Computed values

[r2SCAN+U] Ni2Ga2O5 (space group P2, monoclinic) (remark: the magnetic order is undecided): magnetic moment per atom = 0.1 μB/atom